Simulation summary

crystal  case  theory  remark  polarization P from ionic displacements and formal charges [μC/cm²]
rutile modification of TiO2  (100) film strained 50% of the way to the lattice of RhO2, space group Pnnm, the ideal rutile cell's axes  DFT-LDA  not checked against measurements; functionals disagree on whether it's polar; undoped rutile TiO2 comes out much too soft  0.0
anatase TiO2 with 1 Ba for Ti and 1 O vacancy in 8 formula units  lowest arrangement found, stress-free, space group P1, the ideal anatase cell's axes a ≤ b  GGA-PBEsol  not checked against measurements; the anatase cell is probably only metastable; the anatase cell is partly reconstructed; an anion lies between two sites, so this means little; functionals give different space groups; the cell is polar, so this may be a frozen ferroelectric's response; includes local shifts around the defects  43.1
perovskite-type BaTiO3 incorporating 2 H in the interstices and 1 vacancy on the Ba sublattice per 8 formula units  lowest-energy configuration found, zero stress, space group P1, pseudocubic axes with a ≤ b ≤ c  GGA-PBEsol  not checked against measurements; the cell is polar, so this may be a frozen ferroelectric's response; includes local shifts around the defects  18.0
perovskite-phase SrTiO3 with Ce occupying 1 of the Ti sites in 8 formula units  stress-free, space group R3, pseudocubic axes a ≤ b ≤ c  r2SCAN+rVV10  not checked against measurements; the cell is polar, so this may be a frozen ferroelectric's response; omits the quantum motion that keeps real SrTiO3 non-polar; includes local shifts around the defects  23.7
rutile cell of 12 TiO2 formula units with 2 Ti replaced with Al and 1 O atom removed  most favorable arrangement found, cell and ions relaxed, space group Pm, axes referred to ideal rutile, a ≤ b  DFT-LDA  not checked against measurements; the cell is polar, so this may be a frozen ferroelectric's response; undoped rutile TiO2 comes out much too soft; includes local shifts around the defects  5.0
perovskite-phase SrTiO3 with Sn occupying 2 of the Ti sites in 8 formula units  one quasi-random cell, stress-free, space group Cmc21, pseudocubic axes a ≤ b ≤ c  r2SCAN+rVV10  not checked against measurements; the cell is polar, so this may be a frozen ferroelectric's response; its symmetry isn't settled; omits the quantum motion that keeps real SrTiO3 non-polar; includes local shifts around the defects  9.9
Sr-site co-substituted SrTiO3 perovskite (1 Bi + 1 Li, 4-f.u. cell)  unstressed, most stable arrangement identified, Pm space group, pseudo-cubic notation with a ≤ b ≤ c  GGA-PBEsol  not checked against measurements; the cell is polar, so this may be a frozen ferroelectric's response; omits the quantum motion that keeps real SrTiO3 non-polar; includes local shifts around the defects  46.1
perovskite SrTiO3 with 2 Ca for Sr in 8 formula units  one quasi-random cell, stress-free, space group Pmm2, pseudocubic axes a ≤ b ≤ c  r2SCAN+rVV10  not checked against measurements; the perovskite cell's tilts and polarity may come from its cation order; the cell is polar, so this may be a frozen ferroelectric's response; omits the quantum motion that keeps real SrTiO3 non-polar; includes local shifts around the defects  14.8
rutile TiO2 with 2 Zn for Ti and 2 O vacancies in 8 formula units  lowest arrangement found, stress-free, space group P1, the ideal rutile cell's axes a ≤ b  DFT-LDA  not checked against measurements; the rutile cell is probably only metastable; the cell is polar, so this may be a frozen ferroelectric's response; undoped rutile TiO2 comes out much too soft; includes local shifts around the defects  19.6
perovskite-phase SrTiO3 with Ca occupying 7 of the Sr sites in 8 formula units  one quasi-random supercell, stress: none, space group: Pm, pseudocubic axes: a ≤ b ≤ c  GGA-PBEsol  not checked against measurements; functionals disagree on how polar it is; the cell is polar, so this may be a frozen ferroelectric's response; omits the quantum motion that keeps real SrTiO3 non-polar; includes local shifts around the defects  7.2
rutile cell of 8 TiO2 formula units with 1 Ti replaced with Mg and 1 O atom removed  most stable arrangement found, (110)-oriented film, +2% in-plane biaxial strain, P1 symmetry, axes of the ideal rutile cell, a ≤ b  r2SCAN+rVV10  not checked against measurements; for one orientation of the dopants; the cell is polar, so this may be a frozen ferroelectric's response; undoped rutile TiO2 comes out much too soft; includes local shifts around the defects  13.6
Ti-site co-substituted BaTiO3 perovskite (1 Al + 1 Ta, 8-f.u. cell)  minimum-energy configuration among those sampled, fully optimized, Cm symmetry, a ≤ b ≤ c in pseudocubic notation  DFT-LDA  not checked against measurements; the cell is polar, so this may be a frozen ferroelectric's response; includes local shifts around the defects  9.9
Hf-substituted rutile TiO2 (1 Hf_Ti per 16-f.u. cell)  stress-free, space group Fmmm, the ideal rutile cell's axes a ≤ b  DFT-LDA  not checked against measurements; functionals disagree on whether it's polar; undoped rutile TiO2 comes out much too soft; includes local shifts around the defects  0.0
perovskite-phase SrTiO3 with Ba occupying 1 of the Sr sites in 4 formula units  (111) film at 0% biaxial strain, space group Pm, pseudocubic axes a ≤ b ≤ c  r2SCAN+rVV10  not checked against measurements; for one orientation of the dopants; the cell is polar, so this may be a frozen ferroelectric's response; omits the quantum motion that keeps real SrTiO3 non-polar; includes local shifts around the defects  14.3
rutile cell of 16 TiO2 formula units with 2 Ti replaced with Al and 1 O atom removed  lowest arrangement found, (110) film at -1% biaxial strain, space group Fmm2, the ideal rutile cell's axes a ≤ b  GGA-PBEsol  not checked against measurements; the rutile cell can't hold a distortion that may lower it; functionals disagree on how polar it is; for one orientation of the dopants; the cell is polar, so this may be a frozen ferroelectric's response; undoped rutile TiO2 comes out much too soft; includes local shifts around the defects  3.0
perovskite CaTiO3 with 1 substitutional Mg_Ti and 1 V_O in 8 formula units  lowest-energy configuration found, zero stress, space group P1, pseudocubic axes with a ≤ b ≤ c  GGA-PBEsol  not checked against measurements; the cell is polar, so this may be a frozen ferroelectric's response; includes local shifts around the defects  6.5
Sc/F co-doped CaTiO3 perovskite (1 Sc replacing Ti and 1 F replacing O per 8 f.u.)  lowest-energy configuration found, zero stress, space group P1, pseudocubic axes with a ≤ b ≤ c  r2SCAN+rVV10  not checked against measurements; functionals disagree on how polar it is; the cell is polar, so this may be a frozen ferroelectric's response; includes local shifts around the defects  3.8
anatase TiO2 co-doped with 1 Er on Ti and 1 F on O sites per 8 formula units  configuration: lowest energy found, stress: zero, space group: Cm, axes: ideal anatase with a ≤ b  DFT-LDA  not checked against measurements; functionals disagree on whether it's polar; the cell is polar, so this may be a frozen ferroelectric's response; includes local shifts around the defects  5.4
anatase TiO2 supercell of 16 formula units with 2 Sc and 1 W substituting for Ti  stress-free P-4m2 cell, most stable atomic arrangement found, axes from the ideal anatase unit cell (a ≤ b)  DFT-LDA  not checked against measurements; functionals give different space groups; includes local shifts around the defects  0.0
rutile cell of 16 TiO2 formula units with 2 Ti replaced with B and 1 O atom removed  space group P1, lowest-energy configuration sampled, fully relaxed at zero pressure, a ≤ b in the parent rutile frame  r2SCAN+rVV10  not checked against measurements; the cell is polar, so this may be a frozen ferroelectric's response; undoped rutile TiO2 comes out much too soft; includes local shifts around the defects  26.9
Ca-substituted Ruddlesden-Popper Sr4Ti3O10 (4 Ca on Sr sites per 2 f.u.)  lowest arrangement found, stress-free, space group Aea2, the ideal Ruddlesden-Popper cell's axes a ≤ b  GGA-PBEsol  not checked against measurements; the Ruddlesden-Popper cell can't hold tilts that may lower it; the cell is polar, so this may be a frozen ferroelectric's response; includes local shifts around the defects  13.6
perovskite SrTiO3 with 1 substitutional Ga_Ti and 1 interstitial H in 4 formula units  unstressed, most stable arrangement identified, Pm space group, pseudo-cubic notation with a ≤ b ≤ c  DFT-LDA  not checked against measurements; the cell is polar, so this may be a frozen ferroelectric's response; omits the quantum motion that keeps real SrTiO3 non-polar; includes local shifts around the defects  11.0
RP Sr5Ti4O13  (001) film clamped to the lattice of SrRuO3, space group Cc, the ideal Ruddlesden-Popper cell's axes a ≤ b  GGA-PBEsol  not checked against measurements; functionals disagree on whether it's polar; the cell is polar, so this may be a frozen ferroelectric's response; its symmetry isn't settled  6.4
a (110) superlattice of perovskite SrTiO3 and BaTiO3  1 and 1 cation planes in turn, stress-free, space group Pm, pseudocubic axes a ≤ b  DFT-LDA  not checked against measurements; the cell is polar, so this may be a frozen ferroelectric's response; omits the quantum motion that keeps real SrTiO3 non-polar  12.9
Nb/N co-doped SrTiO3 perovskite (1 Nb replacing Ti and 1 N replacing O per 8 f.u.)  lowest-energy configuration found, zero stress, space group P1, pseudocubic axes with a ≤ b ≤ c  DFT-LDA  not checked against measurements; the cell is polar, so this may be a frozen ferroelectric's response; omits the quantum motion that keeps real SrTiO3 non-polar; includes local shifts around the defects  11.8
perovskite SrTiO3 with 1 substitutional Y_Ti and 1 interstitial H in 4 formula units  lowest-energy configuration found, zero stress, space group P1, pseudocubic axes with a ≤ b ≤ c  r2SCAN+rVV10  not checked against measurements; the cell is polar, so this may be a frozen ferroelectric's response; omits the quantum motion that keeps real SrTiO3 non-polar; includes local shifts around the defects  15.4
Nb/N co-doped CaTiO3 perovskite (1 Nb replacing Ti and 1 N replacing O per 8 f.u.)  lowest-energy configuration found, zero stress, space group P1, pseudocubic axes with a ≤ b ≤ c  DFT-LDA  not checked against measurements; functionals disagree on how polar it is; the cell is polar, so this may be a frozen ferroelectric's response; includes local shifts around the defects  6.2
rutile modification of TiO2  (111) film biaxially strained by +1%, space group C2/c, indexed on the ideal rutile cell with a ≤ b  DFT-LDA  not checked against measurements; its symmetry isn't settled; undoped rutile TiO2 comes out much too soft  0.0
SrTiO3 (perovskite)  (111) film at 0% biaxial strain, space group Cc, pseudocubic axes a ≤ b ≤ c  GGA-PBEsol  not checked against measurements; functionals disagree on whether it's polar; the cell is polar, so this may be a frozen ferroelectric's response; its symmetry isn't settled; omits the quantum motion that keeps real SrTiO3 non-polar  13.4
rutile cell of 8 TiO2 formula units with 2 Ti replaced with Al and 1 O atom removed  film orientation: (110), strain: 50% of that for lattice match to RuO2, configuration: lowest-energy found, space group: Cm, axes: ideal rutile (a ≤ b)  GGA-PBEsol  not checked against measurements; the cell is polar, so this may be a frozen ferroelectric's response; undoped rutile TiO2 comes out much too soft; includes local shifts around the defects  15.1
rutile TiO2 codoped with 1 Ca_Ti and 2 Ta_Ti per 8 f.u.  lowest in energy of the arrangements tried, relaxed to σij = 0, Cm space group, indexed on the ideal rutile cell with a ≤ b  DFT-LDA  not checked against measurements; the cell is polar, so this may be a frozen ferroelectric's response; undoped rutile TiO2 comes out much too soft; includes local shifts around the defects  11.0
O-site co-substituted BaTiO3 perovskite (1 N + 1 F, 8-f.u. cell)  minimum-energy configuration among those sampled, fully optimized, Cm symmetry, a ≤ b ≤ c in pseudocubic notation  r2SCAN+rVV10  not checked against measurements; the cell is polar, so this may be a frozen ferroelectric's response; includes local shifts around the defects  19.4